Cu2CdSiS2Te2(110) surface in #42, 11.5 Å film by r2SCAN -> surface energy γ 0.40 J/m^2
VWB2 in #38 by PBEsol -> mean atomic volume 9.6 A^3/atom
Zr4PtGa in I422, (100) surface, 13.3 Å film by HSE06 -> work function Φ 3.19 eV
LaTlI in #164, sheet, 2 layers by HSEsol -> calculated E_g^dir 1.289 eV
NiCuAl(001) surface in #63, 3.8 Å film by HSE06 (remark: doubtful) -> density of states within about 0.2 eV of the Fermi energy 0.381 states/eV per atom
In3Sn in Pm-3m, neutral In vacancy, 32-atom cell by r2SCAN (remark: doubtful) -> density of states within about 0.4 eV of the Fermi energy 0.510 states/eV per atom
LaTlSSe(11-20) surface in #160, 10.7 Å film by PBEsol -> surface energy γ 0.63 J/m^2
InCrGaF6 in C2, neutral F vacancy (site 1 of 3), 27-atom cell, from the pure elements by r2SCAN -> formation energy 4.18 eV